Computed values

Formula; Symmetry; Method; ΔEf [eV per atom]
ordered Ga0.2Al0.8As; R3m; PET-OMat-S (machine-learned potential); -0.45
ordered In0.6Al0.4P0.4Sb0.6; Imm2; DFT (PBE); -0.17
BaPbTi2O6; Amm2; RPBE; -2.55
ZrSi5N8; I-4; DFT (PBEsol); -1.11